Calculated properties

Calculations on Co3Mn2NiSb4Ta2 [C2] (face: (1 1 0)) with the study of a magnetic slab (r2SCAN) yield a calculated gap in one spin of a magnetic metal's face of 0.00 eV.